When a C atom (bonded to 2 H and 2 C; C-C 1.52 to 1.53 Å) of intact adsorbed BuOH on dehydrated amorphous SiO2 surface exposing strained silicon atoms and bearing 1.4 free OH groups per square nanometer (coverage 0.69 per nm²) is calculated with HSE06 ΔSCF on r2SCAN+rVV10 geometries (remark: not checked against measurements; one small patch, and a learned potential made the glass; the surface is metastable, as it has a lower form), the core-level C 1s binding-energy shift (relative to C bonded to 2 H and 2 C in gaseous BuOH, 1.52 and 1.52 Å from its heavy neighbours) is 0.38 eV.

We ran HSE on P on O's site in InGaZnO4 in P2/m (Ga and Zn ordered in rows, charge +2, spin 1/2, on the O site with 2 Ga and 2 Zn at a mean 2.03 Å, about C1 symmetry, nucleus: Ga with 4 O at 1.85 to 2.18 Å and 1 P at 2.32 Å, 2.32 Å from the atom with the most spin) (remark: this charge is never the stable one) and found that its ⁶⁹Ga quadrupole coupling constant is 24.4 MHz, its η is 0.61, its spin density integrated over the atom's Voronoi cell is 0.025 electrons, its l = 0 projected spin population in the atom's PAW sphere is 0.001 electrons, its site-projected net spin of p character (PAW sphere) is 0.007 electrons and its d-orbital spin population in the atom's PAW sphere is 0.006 electrons.

We ran HSE06 (relaxed in HSE06) + transition-state theory with r2SCAN prefactors on V_O defect in amorphous Ga-Zn oxide, Ga/Zn = 1/5 (150-atom sample no. 3) (remark: a learned potential made the glass; not checked against measurements) and found that its diffusion activation energy of the defect (charge state +2, 100–400 °C) is 1.78 eV and its log D0 (base 10, D0 in cm²/s) from the Arrhenius relation D = D0 exp(-Ea/kT), q = +2, 100 to 400 °C is -1.9.

When the substitutional Ag-Cl pair (both on Cu sites) in Cu (copper) in #225 (108-site supercell, 2.82 Å apart, on lattice sites 2.53 Å apart, sharing no host neighbours) is calculated with RPBE on rescaled r2SCAN geometries (remark: the same calculation in r2SCAN missed its lab check on indium's pairs in Cu and Ag), the binding energy (positive for attraction) is 0.093 eV.

When ZrO2 (Pca2₁) (clamped to the polar phase's (001) plane at -3% biaxial strain, in its own lowest orientation) is calculated with GGA-PBEsol (remark: not checked against measurements), the total energy difference with respect to the Pca2_1 ferroelectric film is -61.6 meV per formula unit.

We ran LAK on interstitial O in a TiN(001)/m-HfO2(010)/TiN(001) stack (4.1 Å from the electrode's outer plane at interface 1, in the monoclinic HfO2, 9.4×10¹³ per cm²) (remark: one site in one model; includes another atom's leaving its site; includes a wider rearrangement of the stack; only its sign was checked against measurements) and found that its ΔSBH for electrons (positive = increase in effective work function) is 0.74 eV.

We ran ωB97X-D3(BJ) on gaseous RhHCl⁺ (triplet, rearranged, cation of: chlorohydridorhodium) and found that its vibrational zero-point energy is 0.229 eV.

We ran r²SCAN on V_OH defect (one H inside an O vacancy) in a-In-Sn-Zn-O with In:Sn:Zn = 3:1:2 (charge +1, with H bonded to In at 1.97 Å, In at 2.15 Å, and 2.59 Å from the nearest O) (remark: a learned potential made the glass; this method's wavenumbers just missed their lab check) and found that its highest harmonic vibrational frequency of H is 1146 cm⁻¹ and its Bader charge of the hydrogen atom is -0.52 e.

We ran r²SCAN on Zr-site Al in amorphous Ni50Zr50 (mean over sites) (remark: not checked against measurements; a learned potential made the glass; only 2 sites gave a value) and found that its substitutional formation energy referenced to bulk Al and bulk Zr is -0.71 eV.

When gaseous Ti(MeCp)(OEt)3 is calculated with PBE0-D3(BJ), the r_min(Ti–C), centre to ligand is 2.367 Å, the upper end of the range of central Ti to ligand C distances is 2.422 Å, the r_min(Ti–O), centre to ligand is 1.801 Å, the upper end of the range of central Ti to ligand O distances is 1.834 Å, the central Ti atomic charge from intrinsic atomic orbitals is 1.43 e and the net Bader charge on the Ti center is 2.18 e.

We ran r2SCAN+rVV10 on the reaction GeH3SiH3(g) → GeH2SiH3* + H* (dissociative adsorption) at two bonded surface atoms (bare Si and bare Si) on otherwise H-terminated Si(110) (1.25 nm² cell) (remark: not checked against measurements) and found that its E(pre-reaction complex) − E(surface) − E(gas-phase reactant) is -0.56 eV and its reaction energy ΔEr with respect to the isolated reactants is -2.61 eV.

When the band of the antisymmetric Mo-O stretch of O bonded to Mo (one mode per cell) at the reacting site after the step C-H* + MoO2Cl2 → C-MoO2Cl* + HCl on diamond C(111):H surface (one H per top-layer C) (0.9 nm² cell) is calculated with rev-vdW-DF2 (remark: the product may have lower forms), the harmonic wavenumber is 950 cm⁻¹.

We ran r²SCAN on Ga on Ni's site next to a vacancy of Ni in MnP-type NiSi in Pnma (in the lowest form on its migration path) (remark: a rival form or path lies close; not checked against measurements) and found that its minimum principal component of the elastic dipole tensor (positive = expansive) is 0.3 eV, its median of the three elastic dipole tensor eigenvalues (positive when the crystal tends to expand) is 2.6 eV and its P1 (elastic dipole principal values ordered P1 ≥ P2 ≥ P3, positive for dilatation of the crystal) is 6.5 eV.

We ran LAK on r2SCAN geometries on an O atom (neighbours Ga at 1.88 Å (which has 5 O), Ga at 1.89 Å (4 O), Ga at 1.90 Å (3 O); 2.93 Å from the defect) at an O vacancy (charge +1; the missing O was bonded to 1 In and 2 Ga; nearest metals Ga at 1.8 Å, Ga at 2.0 Å, In at 3.1 Å, Ga at 3.2 Å and Zn at 3.3 Å) in amorphous In-Ga-Zn-O (In:Ga:Zn = 1:4:1) (remark: a learned potential made the glass; this form is never the stable one in HSE06) and found that its site-projected s spin magnetisation (PAW sphere) is 0.007 electrons and its spin-up minus spin-down p occupancy of the atom's PAW sphere is 0.042 electrons.

When octafluorocyclobutane adsorbed on bare rutile TiO2(110) (coverage 0.87 per nm², intact) is calculated with HSE06-D3//r2SCAN+rVV10 (remark: not checked against measurements; depends on the slab's thickness), the E_ads (negative for stable adsorption) is -0.53 eV.

When a surface Ru atom (bonded to H, 6 Al and 4 Ru; level with the adsorbate-free surface's top heavy atom; one of 2 alike) beside intact adsorbed Ti(NMe2)4 on pristine RuAl(110) (coverage 1.00 per nm²) is calculated with RPBE ΔSCF on r2SCAN+rVV10 geometries (remark: its lab check passed, but had no case like this; its calibration, in a metal, may not carry over), the binding energy of the Ru 3d5/2 photoemission line (zero at the Fermi level, calibrated using one measured line) is 278.56 eV.